the reaction Ni(Me-amd)2* → Ni(Me-amd)* + Me-amd* on Ni-terminated δ-Ni2Si(100) (axes b < a < c) precovered with 6.4 CH3 per nm², 1.57 nm² cell, Me-amd: N,N'-dimethylacetamidinate | harmonic transition-state theory on optB88-vdW//rev-vdW-DF2 (remark: the same calculation in rev-vdW-DF2 missed its lab check on clean surfaces' barriers; the barrier may be too high, as the path starts above the reactants' lowest state; the saddle has no imaginary mode on a rigid slab; the surface itself rearranges; the layer rearranges into a higher form than its reference, and a lower one may exist; DFT didn't follow the whole path; the saddle is mainly another motion than the bond's breaking; may be too fast, as any rise to the separated fragments isn't counted) | log10(sr) at 300 °C, with sr the reactive sticking coefficient without blocking by the layer: -0.3